{"formula": "La-Y-Co-Ni compound LaYCo6Ni4", "sg": "P6/mmm", "xc": "DFT (r2SCAN)", "total magnetic moment per atom [Bohr magnetons per atom]": 0.94}
{"formula": "LiAuO2 (lithium gold oxide)", "sg": "Pmmm", "xc": "hybrid DFT (HSE06)", "theoretical bandgap [eV]": 2.29}